First-principles data

La2C2O, thin film exposing the (010) face, roughly 9 angstroms thick, using the ordered phase's crystallographic axes, outermost carbon atoms replaced by nitrogen | HSE06 | calculated band-gap energy: 0.00 eV
Sc3GeN in P4/mbm | HSE12+SOC | calculated band-gap energy: 0.00 eV